According to r²SCAN, an O atom (bonded to 1 Ga and 3 Zn; 3.62 Å from the defect) at interstitial H (charge -1; as a hydroxyl; nearest metals Ga at 2.4 Å, Ga at 2.4 Å, Zn at 2.6 Å, Ga at 3.2 Å and Ga at 3.3 Å) in InGaZnO4 quenched into the amorphous state at 3 K ps⁻¹ (remark: not checked against measurements; a learned potential made the glass; it may ionize in a larger cell; metals trap two of the electrons, and in HSE06 such forms are almost never as stable as charge +1; without the cell's charged background, about 0.2 eV higher per unit of positive charge; with the core hole its sign may differ) has an initial-state ΔBE(O 1s) vs. the O mean in the defect-free film of -0.52 eV and an initial-state chemical shift of the O 1s XPS binding energy from the same atom's defect-free value of 0.09 eV.
At the r²SCAN level, an O atom (bonded to 3 Ga; 3.62 Å from the defect) at an O vacancy holding one H (charge +1; as H on metal; the missing O was bonded to 1 In, 1 Ga and 1 Zn; nearest metals In at 1.7 Å, Zn at 2.1 Å, Ga at 2.4 Å, In at 3.2 Å and In at 3.4 Å) in amorphous 2:3:1 indium-gallium-zinc oxide (remark: not checked against measurements; a learned potential made the glass; includes a lasting rearrangement of the glass; without the cell's charged background, about 0.2 eV higher per unit of positive charge; with the core hole its sign may differ) shows an initial-state ΔBE(O 1s) vs. the O mean in the defect-free film of 0.43 eV and an initial-state chemical shift of the O 1s XPS binding energy from the same atom's defect-free value of -0.09 eV.
According to r²SCAN, an O atom (bonded to 3 Ga; 3.50 Å from the defect) at an O vacancy with one H 2.6 Å away (charge -1; as H on metal; the missing O was bonded to 4 Ga; the metals nearest to the vacant site are Ga at 1.5 Å, Ga at 1.8 Å, Ga at 2.3 Å, Ga at 2.3 Å and Ga at 3.3 Å) in amorphous Ga2O3 (remark: not checked against measurements; a learned potential made the glass; metals trap two of the electrons; without the cell's charged background, about 0.2 eV higher per unit of positive charge; with the core hole its sign may differ) has an initial-state ΔBE(O 1s) vs. the O mean in the defect-free film of 0.23 eV and an initial-state chemical shift of the O 1s XPS binding energy from the same atom's defect-free value of 0.03 eV.
According to r²SCAN, an O atom (bonded to 3 Ga; to 1 In and 3 Ga without the defect; 3.83 Å from the defect) at interstitial H (charge -1; as a hydroxyl; nearest metals Ga at 2.5 Å, In at 2.7 Å, Ga at 3.1 Å, In at 3.2 Å and Ga at 3.2 Å) in In-Ga-O in the amorphous phase (In:Ga at. ratio 1:2) (remark: not checked against measurements; a learned potential made the glass; the structure isn't a minimum in HSE06; metals trap two of the electrons, and in HSE06 such forms are almost never as stable as charge +1; includes a lasting rearrangement of the glass; without the cell's charged background, about 0.2 eV higher per unit of positive charge; with the core hole its sign may differ) has an initial-state ΔBE(O 1s) vs. the O mean in the defect-free film of 0.32 eV and an initial-state chemical shift of the O 1s XPS binding energy from the same atom's defect-free value of 0.06 eV.
At the r²SCAN level, an O atom (bonded to 1 Ga and 2 Zn; 2.68 Å from the defect) at interstitial H (charge -1; as H on metal; nearest metals Zn at 1.7 Å, Ga at 1.8 Å, Zn at 3.1 Å, Zn at 3.2 Å and Ga at 3.2 Å) in Ga-Zn-O in the amorphous phase (Ga:Zn at. ratio 1:1) (remark: not checked against measurements; a learned potential made the glass; usually not the lowest form at this charge; without the cell's charged background, about 0.2 eV higher per unit of positive charge; with the core hole its sign may differ) shows an initial-state ΔBE(O 1s) vs. the O mean in the defect-free film of -0.49 eV and an initial-state chemical shift of the O 1s XPS binding energy from the same atom's defect-free value of -0.10 eV.
According to r²SCAN, an O atom (bonded to 2 In and 1 Ga; 2.02 Å from the defect) at interstitial H (charge +1; as a hydroxyl; nearest metals Ga at 2.6 Å, In at 2.7 Å, In at 2.8 Å, In at 2.8 Å and Ga at 3.1 Å) in In-Ga-O in the amorphous phase (In:Ga at. ratio 2:1) (remark: not checked against measurements; a learned potential made the glass; without the cell's charged background, about 0.2 eV higher per unit of positive charge; with the core hole its sign may differ) has an initial-state ΔBE(O 1s) vs. the O mean in the defect-free film of 0.06 eV and an initial-state chemical shift of the O 1s XPS binding energy from the same atom's defect-free value of 0.34 eV.
According to r²SCAN, an O atom (bonded to 1 Ga and 3 Zn; 3.35 Å from the defect) at an O vacancy (charge +2; the missing O was bonded to 1 In and 2 Ga; nearest metals Ga at 1.7 Å, In at 2.4 Å, Ga at 2.9 Å, Ga at 3.0 Å and In at 3.4 Å) in amorphous 3:2:1 indium-gallium-zinc oxide (remark: not checked against measurements; a learned potential made the glass; includes a lasting rearrangement of the glass; without the cell's charged background, about 0.2 eV higher per unit of positive charge; with the core hole its sign may differ) has an initial-state ΔBE(O 1s) vs. the O mean in the defect-free film of 0.16 eV and an initial-state chemical shift of the O 1s XPS binding energy from the same atom's defect-free value of -0.15 eV.
According to r²SCAN, an O atom (bonded to 3 In; 2.92 Å from the defect) at an O vacancy (charge +2; the missing O was bonded to 2 In and 2 Zn; nearest metals Zn at 2.3 Å, In at 2.4 Å, In at 2.4 Å, Zn at 2.7 Å and In at 3.8 Å) in amorphous In-Zn oxide (In:Zn = 5:1) (remark: not checked against measurements; a learned potential made the glass; without the cell's charged background, about 0.2 eV higher per unit of positive charge; with the core hole its sign may differ) has an initial-state ΔBE(O 1s) vs. the O mean in the defect-free film of -0.15 eV and an initial-state chemical shift of the O 1s XPS binding energy from the same atom's defect-free value of 0.34 eV.